Simulation summary

At the PET-MAD-S 1.6 (machine-learned potential) level, tetragonal AgCs₂AsBr₆ (space group P4/mmm) shows a cell volume per atom of 33 Å³/atom.
At the MACE-MPA-0+D3(BJ) (machine-learned potential) level, hexagonal ordered In₀.₅Ga₀.₅S (space group P6̄m2) shows a lowest ω_opt(Γ) (< 0 if imaginary) of 22.67 1/cm.
According to AM05, δ-HfN has a DOS near E_F (about ±0.2 eV) of 0.292 states/eV per atom and an avg. Fermi velocity v_F of 11.27 10⁵ m/s.
At the r2SCAN level, wurtzite MgO (space group P6₃mc) (uniaxial strain ε = +0.8% along [0001]) shows a lowest ω_opt(Γ) (< 0 if imaginary) of 193.2 1/cm.
At the SevenNet-l3i5 (machine-learned potential) level, monoclinic PdPt₃Si₄ (space group Pm) (+1.2% biaxial strain parallel to (100)) shows an E_strain of 2.612 meV atom⁻¹ and a direction-averaged in-plane stress σ_ip (positive for tension) of 2.255 GPa.
At the optB86b-vdW level, orthorhombic InB₇N₈ (space group Cmm2) (pressurized to 2 GPa) (remark: doubtful) shows a hole conductivity effective mass (directional harmonic mean) of 0.706 m₀.
At the PBE level, tetragonal Al₅Pt (space group P4/mmm) shows a DOS near E_F (about ±0.2 eV) of 0.383 states/eV per atom, a Drude plasma energy ħω_p averaged over directions of 7.469 eV, a Drude plasma frequency for light polarized in the basal plane of 8.226 eV, a Drude plasma energy ħω_p along the c axis of 5.660 eV, a direction-averaged ρλ of 8.798 10⁻¹⁶ Ω m² and a ρλ perpendicular to the c-axis of 7.485 10⁻¹⁶ Ω m².
At the LDA level, orthorhombic GeZrO₃ (space group Amm2) shows an E_form of -2.6 eV/atom.
According to PBE, tetragonal ordered AlP₀.₂As₀.₈ (space group I4̄) (-1.5% biaxial strain parallel to (001)) has a lowest ω_opt(Γ) (< 0 if imaginary) of 114.5 1/cm.
According to r2SCAN+rVV10, a 2D form of WSeTe (remark: doubtful) has a m_e* of 0.52 m₀.
According to PBE, monoclinic YScN₂ (space group C2/m) has a volumetric mass density of 5.098 g/cm³, a mean distance to the closest neighbouring atom of 2.304 Å, a lattice parameter a of 11.06 Å, a b-axis lattice constant of 3.339 Å, a c of 5.799 Å and a conventional unit-cell parameter β of 100.1 degrees.
According to PBEsol, Zr2Si3C5 (space group R3m) has an E_form of -0.1 eV/atom.
At the PBE+D2 level, rhombohedral Na₂HCl (space group R3̄m) (+1% biaxial strain parallel to (0001)) shows a cell volume per atom of 18 Å³/atom.
According to PET-OMat-S (machine-learned potential), monoclinic GeSi₃C₃Sn (space group Pm) (uniaxial strain ε = -0.75% along [001]) has a cell volume per atom of 14 Å³/atom.
According to optB88-vdW, hexagonal ordered Ta₀.₅Nb₀.₅N (space group P6̄m2) (uniaxial strain ε = -2% along [0001]) (remark: doubtful) has a DOS near E_F (about ±0.2 eV) of 0.080 states/eV per atom.
At the PBE0@PBE level, monoclinic Nb₂TaRb₃O₉ (space group Cm) shows a computed electronic band gap of 4.8 eV.
According to PBE, monoclinic AlGa₄InN₆ (space group Cm) has a hole conductivity effective mass (directional harmonic mean) of 0.449 m₀.
At the WC level, a sheet of SnSe (remark: doubtful) shows an IP of 4.4 eV.
At the rev-vdW-DF2 level, trigonal TiWS₃Se (space group P3m1) (lattice fixed to that of WSnS₃Se) shows a DOS near E_F (about ±0.2 eV) of 0.379 states/eV per atom.
According to MACE-MPA-0 (machine-learned potential), hexagonal SnTbAs (space group P6̄m2) has a cell volume per atom of 25 Å³/atom.
According to GW (G₀W₀@PBE), tetragonal ordered Hf₀.₅Zr₀.₅O₂ (space group P4̄m2) has a computed electronic band gap of 5.9 eV.
At the r2SCAN level, CsNa2Fe2F7 (space group I4/mmm) shows a net magnetization of 0.0 Bohr magnetons per atom.
At the rigid-ion Morse (force field) level, GeSiO4 (space group Pmmm) shows a cell volume per atom of 9 Å³/atom.
According to LDA, trigonal TaLi₂OF₅ (space group P3₁) has a computed minimum direct band gap of 4.705 eV.
According to PBE+rVV10L, cubic WInO₃ (space group Pm3̄m) has a cell volume per atom of 13 Å³/atom.
According to PBE, Ga3AsSb2 (space group Imm2) has a lowest ω_opt(Γ) (< 0 if imaginary) of 53.76 1/cm.
At the PBE level, orthorhombic ordered Ta₀.₂₅Nb₀.₇₅P (space group Pmm2) shows a G_VRH of 107.8 GPa, a Hill-averaged Young's modulus of 272.5 GPa, a VRH Poisson's ratio of 0.263, an aggregate compressional wave velocity V_P of 6.652 km s⁻¹, a speed of sound (shear waves, polycrystal) of 3.771 km s⁻¹ and a θ_D^el of 495.7 K.
According to vdW-DF-cx, orthorhombic ordered SrHf₀.₅Ti₀.₅O₃ (space group Amm2) (+0.75% biaxial strain parallel to (001)) (remark: doubtful) has a hole conductivity effective mass (directional harmonic mean) of 1.351 m₀.
At the PBE level, Sm3NiHg10 (space group Pmmm) shows a lattice parameter a of 3.625 Å, a b-axis lattice constant of 4.926 Å and a c of 19.00 Å.
According to PBE, FePt3Pd2 (space group Pmmm) (on the lattice of FePt3Ni2) has a net magnetization of 0.6 Bohr magnetons per atom.
At the PBEsol level, hexagonal MnBaO₃ (space group P6₃mc) (nonmagnetic calculation) shows a ΔE vs. FM start of 474.4 meV per Mn atom.
At the BLYP+D3 level, InAlO3 (space group R3c) (+1% biaxial strain in the (11-20) plane, other dimensions held) (remark: doubtful) shows a hole conductivity effective mass (directional harmonic mean) of 2.801 m₀.